With r2SCAN-D4//ωB97X-D3(BJ), we obtain for Rh(CH$_2$CHCH$_2$)(CO) + HBr → RhH(CH$_2$CHCH$_2$)Br(CO) (gas phase, oxidative addition) (remark: the same calculation in ωB97M-V missed its lab check on transition metals' reaction enthalpies) a reaction enthalpy at 298 K of -143.9 kJ/mol.
With CCSD(T)//ωB97X-D3(BJ), we obtain for the gas-phase ligand exchange RuHCl3 + SiH4 → RuH2Cl2 + SiH3Cl (remark: not checked against measurements; a ground state's spin is unsure) a reaction enthalpy at 298 K of -82.8 kJ/mol.
Calculations on the vapor-phase exchange reaction [Co(acac)2] + SiH$_2$Cl$_2$ → [Co(acac)Cl] + SiH$_2$ClOC(CH$_3$)(CHC(CH$_3$)(O)) (acac: acetylacetonate) with r2SCAN-D4//ωB97X-D3(BJ) (remark: not checked against measurements) yield a reaction enthalpy at 298 K of 51.5 kJ/mol.
With ωB97M-V//ωB97X-D3(BJ), we obtain for the gas-phase abstraction Ru(cod)(CO)3 + CH3 → Ru(cyclo[CH2CH2CHCHCH2CHCHCH])(CO)3 + CH4 (cod: 1,5-cyclooctadiene) (remark: this method missed its lab check on transition metals' reaction enthalpies) a reaction enthalpy at 298 K of -86.0 kJ/mol, a Gibbs energy of reaction at 100 °C and 1 bar of -85.8 kJ/mol, a Gibbs energy of reaction at 200 °C and 1 bar of -85.5 kJ/mol, a Gibbs energy of reaction at 300 °C and 1 bar of -85.1 kJ/mol and a Gibbs energy of reaction at 400 °C and 1 bar of -84.6 kJ/mol.